First-principles data

Crystal  Symmetry  Functional  ε′(633 nm)  Imaginary part of the dielectric constant at a wavelength of 633 nm
Ir2ZnIn2 intermetallic  C2/c  r²SCAN  -1.7  19
strontium palladium rhodium oxide (SrPd3Rh4O12)  Im-3  r²SCAN  8.4  7.1
Pa2MgIr2 intermetallic  P4/mbm  r²SCAN  2.3  24
Ca2 F1 N2  C2/c  r²SCAN  2.2  0.21